Measurements on BeSe (zincblende, F-43m) find a smallest direct gap of 5.5 eV (direct gap at zone centre). trigonal beryllium selenide (BeSe) (P-3m1, no. 164) was studied in HSE06, where its calculated minimum direct band gap equals 5.090 eV.
triclinic C15H15N3O2 (P-1, no. 2) (at 4 GPa) was studied in vdW-DF-C09, where its calculated minimum direct band gap equals 1.236 eV.
orthorhombic C4H6I2N2Zn (Cmcm, no. 63) (at 2 GPa) was studied in LDA, where its calculated minimum direct band gap equals 3.483 eV.
Within HSE06, trigonal Cd2Se3Te3Zn4 (P3m1, no. 156) is found to have a calculated minimum direct band gap of 0.933 eV.